Calculated properties

Compound & Space group & Functional & Result \\
\hline
TiMo2NiB3 & Cmcm & r²SCAN+rVV10 & intraband plasma frequency maximised over crystal directions 3.69 eV; ωp,max/ωp,min 1.09 \\
NaAg5Se & #129 & r²SCAN+rVV10 & intraband plasma frequency maximised over crystal directions 5.08 eV; largest minus smallest principal plasma frequency 3.43 eV \\